| Formula | Space group | Case | measured | Method | Remark | Result |
|---|---|---|---|---|---|---|
| thiospinel Sc2MnS4 | - | neutral Mn on the Sc site, calculated in a cell of 28 atoms | - | r2SCAN+rVV10 | not the ground state | cell spin magnetic moment 24 μ_B; largest atomic spin magnetic moment 4.346 μ_B |
| Ni5Au | #65 | - | - | PBEsol+DMFT | - | computed bandgap 0.00 eV |
| BaPt4In6 | #187 | neutral In vacancy (11-fold site), 33-atom host supercell, chemical potentials taken from the elemental phases | - | hybrid DFT (HSE06) | doubtful: it includes the strain energy of another functional's geometry | E_form 2.02 eV |
| Ti2VCN2 | #139 | (1 1 0) surface, film thickness 8.3 Å | - | HISS | - | WF 3.16 eV |
| BiSb3Te6 | Imm2 | (100) surface, 6.5 Å film | - | DFT (r2SCAN) | - | WF 4.63 eV |
| Co4NiAl3 | #65 | - | - | DFT (r2SCAN) | doubtful: it includes the strain energy of another functional's geometry | Co5Al3–Ni5Al3 mixing energy (Cmmm endmembers as reference) 64.00 meV per atom |
| Rb4HCl2Br | #10 | neutral Rb vacancy (next to 2 Br, 3 Cl and 1 H), calculated in a cell of 32 atoms | - | WC | doubtful: the moment doesn't fit the electron count, so bands are partly filled on this k-mesh | cell spin magnetic moment 0.737 μ_B; largest atomic spin magnetic moment 0.377 μ_B |
| TiPt2S2Se4 | #164 | - | - | optB88-vdW | - | electronic DOS in a window of about ±0.4 eV centered on the Fermi energy 0.361 states/eV per atom |
| V3C2 | Cmcm | (010) surface, 13.9 Å film | - | r2SCAN+rVV10 | - | electronic DOS in a window of about ±0.2 eV centered on the Fermi energy 0.540 states/eV per atom |
| ordered Hg0.5Zn0.5Se0.25Te0.75 | #6 | I substituting for Se (site 1 of 2), 1/4 substitution | - | hybrid DFT (HSE06) | - | computed highest occupied to lowest unoccupied eigenvalue gap 0.000 eV |
| NbVO4 | #63 | - | - | r2SCAN-L | - | electronic DOS in a window of about ±0.4 eV centered on the Fermi energy 0.429 states/eV per atom; spin polarization near EF 99.84 %; largest atomic spin magnetic moment 1.808 μ_B |
| barium hexafluorotitanate | - | (11-20) surface slab, about 7 Å thick, with chlorine in place of the outermost fluorine | - | DFT (r2SCAN) | - | ionization potential 8.38 eV |
| chalcopyrite silver indium selenide | #122 | Ir substituting for In, 1/10 substitution | undoped AgInSe2 (chalcopyrite, I-42d): band gap = 1.24 eV | B1WC | doubtful: the run may have ended in a false, metastable or unconverged electronic or spin state | computed largest energy gap near the Fermi level 0.720 eV |
| PdSn | - | (110) surface slab, ~10 Å thick | - | HISS | - | WF 4.56 eV |
| ZrPd2Cu | #139 | (1 0 0) surface, film thickness 3.9 Å | - | DFT (r2SCAN) | doubtful | electronic DOS in a window of about ±0.2 eV centered on the Fermi energy 1.016 states/eV per atom |
| Sr2LuNbO6 | #14 | (0 1 0) surface, film thickness 8.7 Å | - | DFT-PBEsol | - | surface energy 1.18 J/m2 |
| BaGeAs | #187 | - | - | DFT-PBEsol | - | incompressibility 45 GPa |
| Ag2MnSnS4 | I-4 | Al substituting for Sn, 1 in 4 | - | r2SCAN+rVV10 | doubtful | cell spin magnetic moment 0.000 μ_B; largest atomic spin magnetic moment 4.195 μ_B |
| YbSn3 | - | (111) surface slab, ~11 Å thick | - | hybrid DFT (HSE06) | - | electronic DOS in a window of about ±0.2 eV centered on the Fermi energy 0.334 states/eV per atom |
| Mg2PdZn5 | I4/mmm | neutral Mg vacancy, 32-atom cell | - | DFT (r2SCAN) | - | electronic DOS in a window of about ±0.4 eV centered on the Fermi energy 0.289 states/eV per atom |
| MgMn6Sn6 | #191 | Si substituting for Sn (site 1 of 3), doped with 16.7% silicon | - | PBEsol+DMFT | - | long-time d-shell moment in the paramagnet (maximum over sites) 2.221 μ_B; largest unscreened (instantaneous) d-shell local moment 2.771 μ_B |
| LiTiAlGa | #25 | - | - | hybrid DFT (HSE06) | - | mean atomic volume 15.1 Å^3/atom |
| Sc3Hf5P8 | #166 | Cl substituting for P (next to 4 Hf and 2 Sc), doped with 12.5% chlorine | - | HISS | - | electronic DOS in a window of about ±0.4 eV centered on the Fermi energy 0.229 states/eV per atom |
| YbGd2In3 | P-3m1 | - | - | PBEsol+SOC | 4f moments left out | total magnetic moment per atom 2.37 μB/atom |